Simulation summary

r²SCAN, with a core hole gives YCuAs2 in P4/nmm (element: As) an average As 3d5/2 core-electron binding energy (CEBE) in the core-hole approach of 40.36 eV and a ΔE_B of As 3d5/2 (max − min over sites) of 0.35 eV.